| formula | space group | functional | density of electronic states g(E) within roughly 0.4 eV on either side of the Fermi level [states/eV per atom] | modulus of rigidity (Hill average) [GPa] | VRH Young's modulus [GPa] | elastic modulus C11 [GPa] | elastic modulus C12 [GPa] | elastic modulus C13 [GPa] |
|---|---|---|---|---|---|---|---|---|
| Al2La3Mg | P-3m1, no. 164 | PBEsol | 0.741 | 27.29 | 68.43 | 95.64 | 28.70 | 15.22 |